DFT results

HSE06 on r2SCAN geometries gives a Ga atom (bonded to 4 O; 3.47 Å from the defect) at an O vacancy holding one H (charge -1; as H on metal; the missing O was bonded to 2 In and 1 Ga; nearest metals Ga at 1.5 Å, In at 1.8 Å, In at 2.3 Å, Zn at 3.1 Å and Zn at 3.2 Å) in melt-quenched amorphous InGaZnO4 (quench rate 3 K/ps) (remark: such values missed their lab check; a learned potential made the glass; it may ionize in a larger cell; metals trap two of the electrons, and in HSE06 such forms are almost never as stable as charge +1) a ⁷¹Ga quadrupole coupling C_Q (eQV_zz/h) of 3.8 MHz.